According to HSE06 hybrid DFT, the bismuth vanadium oxide Bi₂₄V₂O₄₁ (space group P222) has a magnetization M of 0.00 Bohr magnetons per atom.
At the r²SCAN+rVV10 level, CsZnBr3 (space group C2/c) shows a calculated band gap of 3.57 eV.
At the r2SCAN meta-GGA level, Ba2ZnMoO6 (space group Fm-3m) shows a magnetization M of 0.00 Bohr magnetons per atom.
At the GGA-PBEsol level, the lanthanum iridium aluminum silicide La₈Ir₂₄Al₁₅Si (space group Cmm2) shows a crystal density of 12.37 g cm⁻³, an E_compound − E_competing phases of 57 meV atom⁻¹ and a density of states at the Fermi level of 0.63 per eV per atom.